Formula, Symmetry, Case, Functional, Result
(111)-oriented CuAu3 surface, Pm-3m, film 9.2 angstroms in thickness, PBEsol, mean distance to the nearest neighbour 2.748 Å; distance between the film's outermost nuclei 6.929 Å; shortest distance between two atoms 2.717 Å
AlRu, -, "(110) slab, thickness ~12 Å, Ti replacing the outermost Al atoms", LDA, mean distance to the nearest neighbour 2.528 Å; height between the outermost atoms 10.43 Å; distance from a replaced site to the nearest atom of the rest of the film 2.510 Å